Crystal, Space group, Method, Calculated band-gap energy [eV]
Ru3RhAl4, "Pmmm, #47", r²SCAN+rVV10, 0.00
Hf3VCN2, "I4mm, #107", HSEsol, 0.00
defect chalcopyrite cadmium gallium telluride, "I-4, #82", revPBE0, 2.60
Pb5Ge2Si3, "Imm2, #44", HSE, 0.00